DD-r2SCAN gives a nearest-neighbor Sr_Hf–Ta_Hf pair in m-hafnium oxide (minimum-energy configuration at every charge state) (remark: not checked against measurements) a lowest diagonal component of the elastic dipole tensor in its principal axes, for charge state -1 and a Fermi level at the valence band edge (positive if it swells the crystal) of 8.1 eV, a middle eigenvalue of the elastic dipole tensor, charge state -1, EF at the valence band maximum (positive for lattice expansion) of 13.3 eV and an elastic dipole tensor, max. principal value (q = -1, EF at VBM, > 0 for expansion) of 19.7 eV. optB88-vdW//rev-vdW-DF2 predicts that the reaction Si3H8* → SiH3SiH2* + SiH3* on Ni-terminated δ-Ni2Si(100) (axes b < a < c) precovered with 2.9 CH2CHCH2 per nm² (in-plane cell area 1.05 nm²) (remark: not checked against measurements; the layer rearranges into a higher form than its reference, and a lower one may exist; an adsorbate has partly split; it may split as it lands) has a reaction energy relative to isolated adsorbed species, without coadsorbate interactions of -0.71 eV. HSE06 ΔSCF on r2SCAN+rVV10 geometries gives an F atom (bonded to 3 La of the surface; F-surface La 2.36 to 2.98 Å) of reacted XeF2 (split into Xe (on La) and 2 × F (on La)) on bare h-La2O3(0001) (surface concentration Γ = 0.83 nm⁻²) (remark: its lab check passed, but had no case like this; other products may be lower; a little less sure, as it converged slowly) a binding energy Eb of the fluorine 1s level with respect to the vacuum level of the surface without adsorbates (calibrated to one measured line) of 688.14 eV. LDA on r2SCAN+rVV10 geometries predicts that a free-standing (001) slab of polar orthorhombic (Pca21) ZrO2 with 6 cation layers (P along c, 1×2 supercell, 2 × (OH⁻ on the P+ face, H⁺ on the P− face), 1 Nb_Zr and 1 N_O per 53 Å² cell, dopants in the surface cation layer of the P− face) (remark: not checked against measurements; sensitive to the arrangement of H) has a dopant-induced shift in the vacuum-level step ΔE_vac (P+ surface minus P− surface) of -1.07 eV.